Computed values

[OFR2] 2H-NbS2 (P63/mmc): density of electronic states g(E) within roughly 0.4 eV on either side of the Fermi level = 0.712 states/eV per atom
[r2SCAN meta-GGA] CrInFBrCl (Pmmm), superlattice with a 3 + 3 repeat: density of electronic states g(E) within roughly 0.4 eV on either side of the Fermi level = 0.148 states/eV per atom, spin polarization ratio near the Fermi energy = 99.88 %, largest local spin magnetic moment μ_spin = 3.777 Bohr magnetons
[rSCAN] BiIn₈Sb (P3̄m1), superlattice with a 1 + 1 repeat (remark: doubtful: differences from other cells or methods may come from unequal k-meshes, smearings or other settings): density of electronic states g(E) within roughly 0.4 eV on either side of the Fermi level = 0.465 states/eV per atom
[HISS] BiNi₃ (Pm3̄m): density of electronic states g(E) within roughly 0.4 eV on either side of the Fermi level = 0.499 states/eV per atom
[GGA-PBEsol] ScTiAu2 (P2/m), 2 + 2 superlattice: density of electronic states g(E) within roughly 0.4 eV on either side of the Fermi level = 0.879 states/eV per atom, spin polarization ratio near the Fermi energy = 8.13 %, G_H = 30.40 GPa, Young's modulus E in the Hill approximation = 84.56 GPa, largest local spin magnetic moment μ_spin = 0.707 Bohr magnetons, Poisson's ratio (Hill) = 0.391
[r2SCAN meta-GGA] PtNiCo₂Hf₄ (P1̄), superlattice with a 2 + 2 repeat: density of electronic states g(E) within roughly 0.4 eV on either side of the Fermi level = 0.693 states/eV per atom
[r2SCAN meta-GGA] TiTa (P3̄m1), superlattice with a 2 + 2 repeat: density of electronic states g(E) within roughly 0.4 eV on either side of the Fermi level = 1.288 states/eV per atom
[DFT-LDA] InPtBaGe₂ (I4mm): density of electronic states g(E) within roughly 0.4 eV on either side of the Fermi level = 0.341 states/eV per atom
[BLYP] Ga₂Ir (C2/m): density of electronic states g(E) within roughly 0.4 eV on either side of the Fermi level = 0.275 states/eV per atom
[vdW-DF-cx] BaPdAgSb2 (P4/nmm): density of electronic states g(E) within roughly 0.4 eV on either side of the Fermi level = 0.361 states/eV per atom
[HSE06 hybrid DFT] ZrCr2Se (Cmcm) (remark: not the ground state; doubtful): density of electronic states g(E) within roughly 0.4 eV on either side of the Fermi level = 0.416 states/eV per atom
[HISS] Hf2IrPdSi2 (P21/c), 2 + 2 superlattice: density of electronic states g(E) within roughly 0.4 eV on either side of the Fermi level = 0.294 states/eV per atom
[vdW-DF-cx] V4PdIn (Cmmm): density of electronic states g(E) within roughly 0.4 eV on either side of the Fermi level = 0.966 states/eV per atom
[GGA-PBEsol] Cu₄Rh (I4/m) (remark: doubtful: the average over energy may be far from the value at the Fermi level itself, and can even change the other way): density of electronic states g(E) within roughly 0.4 eV on either side of the Fermi level = 0.654 states/eV per atom
[SOGGA] HfZrRh2Pd2Ag2 (Pmmm), 1 + 1 superlattice: density of electronic states g(E) within roughly 0.4 eV on either side of the Fermi level = 0.306 states/eV per atom
[r²SCAN-L] TaSeS (R3m), 2 + 2 superlattice: density of electronic states g(E) within roughly 0.4 eV on either side of the Fermi level = 0.499 states/eV per atom